Within HSE06, the (010) surface of La4N2O3 (C2/m) (7.3 Å film) is found to have an electron affinity χ of 1.34 eV.